Task: estimate the r²SCAN+U+rVV10 result for V2WO7 (Cm).
Answer: ρ 5.38 g/cm3
In experiments on V2WO7 (monoclinic, C2), the density is 5.41 g/cm³ (directly measured, not X-ray).

Q: What does r²SCAN+rVV10 give for O4Sc2Sn (P21/c)?
A: The ρ is 4.56 g/cm3, the decomposition energy (negative if stable) is 52 meV per atom and the atomisation energy per atom is 6.49 eV per atom.